First-principles data

Task: estimate the rev-vdW-DF2//r2SCAN+rVV10 result for the etch reaction 1/2 Ga2O3(s) + 3 HCl(g) + 2 PEt3(g) → GaCl3(PEt3)2(g) + 1.5 H2O(g) of bulk Ga2O3 (C2/m) (remark: only r2SCAN+rVV10 has a lab check's verdict).
Answer: energy of the overall reaction per atom removed -2.37 eV

Q: What does RPBE//r2SCAN+rVV10 give for the reaction Co* + 2 Cl* + 2 N2H4(g) → CoCl2(N2H4)2(g) at the added Co atom (originally bonded to 4 Cl) on CoCl2(10-14) with an extra CoCl2 formula unit (1.49 nm^2 surface supercell) (remark: not checked against measurements; another spin state is close in energy; its electronic state is in doubt)?
A: The energy of the overall reaction per atom removed is -1.39 eV.

Task: estimate the RPBE//r2SCAN+rVV10 result for the reaction Cu* + Cl* + Hdmae(g) → Cu vacancy + Cu(dmae)(g) + HCl(g) (dmae = 2-dimethylaminoethoxide) at a top Cu atom (originally bonded to 3 Cl) on CuCl(110) facet (1.60 nm^2 surface supercell) (remark: r2SCAN+rVV10 missed its lab check on which materials etch; the whole slab distorted, so it may not be the real surface).
Answer: energy of the overall reaction per atom removed 2.60 eV

Task: estimate the HSE06-D3(BJ)//r2SCAN+rVV10 result for the reaction Mg* + 2 F* + CH4(g) → Mg vacancy + MgF(CH3)(g) + HF(g) at a top Mg atom (originally bonded to 3 O and 3 F) on fluorinated MgO(111), with 13.1 F per nm² (1.22 nm² cell) (remark: r2SCAN+rVV10 missed its lab check on which materials etch).
Answer: energy of the overall reaction per atom removed 9.04 eV

Q: What does rev-vdW-DF2//r2SCAN+rVV10 give for the etch reaction SnF4(s) + 2 CH3COOH(g) → SnF2(CH3COO)2(g) + 2 HF(g) of SnF4(s) (I4/mmm) (remark: only r2SCAN+rVV10 has a lab check's verdict)?
A: The energy of the overall reaction per atom removed is 0.84 eV.

Task: estimate the rev-vdW-DF2//r2SCAN+rVV10 result for the etch reaction ScF3(s) + 3 CF3COOH(g) → Sc(CF3COO)3(g) + 3 HF(g) of ScF3(s) (Pm-3m) (remark: only r2SCAN+rVV10 has a lab check's verdict).
Answer: energy of the overall reaction per atom removed 3.10 eV

Task: estimate the ωB97M-V//r2SCAN+rVV10 result for the reaction Hf* + 4 F* + 3 NH3(g) → Hf vacancy + HfF(NH2)3(g) + 3 HF(g) at a top Hf atom (originally bonded to 6 F) on HfF4(100) facet (1.52 nm^2 surface supercell) (remark: r2SCAN+rVV10 missed its lab check on which materials etch).
Answer: energy of the overall reaction per atom removed 7.21 eV

Task: estimate the r2SCAN+rVV10 result for the reaction Zn* + 2 Cl* + 2 H2O(g) → Zn vacancy + Zn(OH)2(g) + 2 HCl(g) at a top Zn atom (originally bonded to 4 Cl) on (100) face of ZnCl2 in the δ phase (1.82 nm^2 surface supercell) (remark: this method missed its lab check on which materials etch).
Answer: energy of the overall reaction per atom removed 4.52 eV

Q: What does HSE06-D3(BJ)//r2SCAN+rVV10 give for the reaction Ni* + 2 F* + 2 Hhfac(g) → Ni vacancy + Ni(hfac)2(g) + 2 HF(g) at a top Ni atom (originally bonded to 5 F) on NiF2(110) facet (1.20 nm^2 surface supercell) (remark: r2SCAN+rVV10 missed its lab check on which materials etch; a structure isn't fully relaxed; another spin state is close in energy)?
A: The energy of the overall reaction per atom removed is 3.47 eV.

Task: estimate the rev-vdW-DF2//r2SCAN+rVV10 result for the reaction Zr* + 4 F* + NMe3(g) → ZrF4(NMe3)(g) at the added Zr atom (originally bonded to 6 F) on β-ZrF4(100) with one added ZrF4 unit (1.54 nm² cell) (remark: not checked against measurements).
Answer: energy of the overall reaction per atom removed 0.28 eV

Q: What does RPBE//r2SCAN+rVV10 give for the etch reaction MnCl2(s) + 2 iPrOH(g) → Mn(OiPr)2(g) + 2 HCl(g) of MnCl2(s) (R-3m) (remark: only r2SCAN+rVV10 has a lab check's verdict)?
A: The energy of the overall reaction per atom removed is 2.57 eV.

Q: What does RPBE//r2SCAN+rVV10 give for the etch reaction Fe(s) + 2 HCl(g) + pyridine(g) → FeCl2(py)(g) + H2(g) (py = pyridine) of bulk Fe (Im-3m) (remark: only r2SCAN+rVV10 has a lab check's verdict)?
A: The energy of the overall reaction per atom removed is -0.53 eV.

Task: estimate the HSE06-D3(BJ)//r2SCAN+rVV10 result for the reaction Y* + 3 F* + 2 HBr(g) → Y vacancy + YFBr2(g) + 2 HF(g) at a top Y atom (originally bonded to 8 F) on YF3(010) facet (1.66 nm^2 surface supercell) (remark: r2SCAN+rVV10 missed its lab check on which materials etch).
Answer: energy of the overall reaction per atom removed 5.77 eV

Q: What does HSE06-D3(BJ)//r2SCAN+rVV10 give for the etch reaction MgCl2(s) + 2 H2O(g) → Mg(OH)2(g) + 2 HCl(g) of bulk MgCl2 (R-3m) (remark: only r2SCAN+rVV10 has a lab check's verdict)?
A: The energy of the overall reaction per atom removed is 4.64 eV.

Task: estimate the ωB97M-V//r2SCAN+rVV10 result for the reaction Zr* + 4 F* + 4 Sn(acac)2(g) → Zr vacancy + Zr(acac)4(g) + 4 SnF(acac)(g) at a top Zr atom (originally bonded to 6 F; already out on the surface, 6.4 Å from its lattice site) on fluorinated monoclinic ZrO2(-111), with 18.0 F per nm² (in a rebuilt form of the surface, 1.33 nm² cell) (remark: r2SCAN+rVV10 missed its lab check on which materials etch; the surface has many rebuilt forms, and lower ones may exist; the surface is metastable, as it has a lower form).
Answer: energy of the overall reaction per atom removed 1.68 eV